Simulation summary

- Ti2HfIr2CoAl2 in P-4m2: MACE-MPA-0 (machine-learned potential) lowest optical phonon frequency at Γ (imaginary shown as negative) 54.31 cm^-1
- Hf4Se3Te5, nanosheet: LDA calculated bandgap 0.0 eV